1. NiSi (Pnma), randomly placed interstitial C atoms, 12.0 per 100 lattice sites, begun on the site that a learned potential chose: r²SCAN on PBEsol geometries (remark: the interstitials may not be on their most stable site; the lattice partly rebuilt itself on relaxing; a cell changed shape, which a film might not allow) approx. Ni share of PDOS(EF) 80 %, approx. Si share of PDOS(EF) 15 %, approx. C share of PDOS(EF) 5 %
2. NiSi2 (Fm-3m), randomly placed interstitial H atoms, 2.9 per 100 lattice sites: r²SCAN on PBEsol geometries approx. Ni share of PDOS(EF) 66 %, approx. Si share of PDOS(EF) 34 %, approx. H share of PDOS(EF) 0.0 %